DFT (r2SCAN) gives OsLaGe (#129) a heat of formation of -0.5 eV per atom.